compound  space group  method  ΔH_f [eV/atom]
Zr₂GaAl₃  R3̄m  r2SCAN meta-GGA  -0.61
Zr₃Rh₄Cu  Pmmm  r2SCAN meta-GGA  -0.76
CuGaO₂  I4̄2d  r2SCAN meta-GGA  -1.33
BaPdCuSb₂  P4/nmm  r2SCAN meta-GGA  -0.71
La₂PtZnIn  P2₁/m  r2SCAN meta-GGA  -0.82
Y2CuInTe4  Cmcm  r2SCAN+rVV10  -1.10
Ba₃Ca₃As₂P₄  P6̄2m  r2SCAN+rVV10  -1.26
Ba₃Rh₂Sn₂  Pbcm  r2SCAN meta-GGA  -0.62
SrIrGa  C2/m  r2SCAN meta-GGA  -0.56
ZrFeRu₂C  P4/mmm  r2SCAN meta-GGA  -0.27
Fe2GaAl  I4/mmm  r2SCAN meta-GGA  -0.11
CsRbSnTe3  P-1  r2SCAN+rVV10  -0.85
La₅In₄Sn  P4/mmm  r2SCAN meta-GGA  -0.66
Tb(SO₄)(OH)  P2₁/c  r2SCAN meta-GGA  -2.30
LaAgSi  P6₃mc  r2SCAN meta-GGA  -0.62
BaNpTcO₆  P312  r2SCAN+U  -2.69
C₂H₃N₃S  P2₁/c  r2SCAN+rVV10  0.03
C₁₃H₁₈N₂O₆  P1̄  r2SCAN+rVV10  -0.44
HfTiMn2  Fm-3m  r2SCAN meta-GGA  -0.04
Ag₂VO(P₂O₇)  P2₁/c  r2SCAN+U  -2.01
LiSrBiCl₆  P3̄1c  r2SCAN+rVV10  -1.93
Pt₇Zn  Fm3̄m  r2SCAN meta-GGA  -0.21
MoNiRh₂  Pmmn  r2SCAN meta-GGA  -0.21
Y₂MnRh₃Ge₄  P4̄m2  r2SCAN meta-GGA  -0.81
NiFe₂(PO₄)₃  R3̄c  r2SCAN+U  -2.04
Nb₂FePdSn₂  I4̄2d  r2SCAN meta-GGA  -0.22
Ni₂Al  C2/m  r2SCAN meta-GGA  -0.50
NpPu₄O₁₀  I4/m  r2SCAN+U  -3.62
YPd₄Au₇  P1̄  r2SCAN meta-GGA  -0.34
RbAgPb₂Br₆  R3  r2SCAN+rVV10  -1.07
La₂MgNi₄Si₃  P4̄m2  r2SCAN meta-GGA  -0.64
SrZnAl  Pnma  r2SCAN meta-GGA  -0.27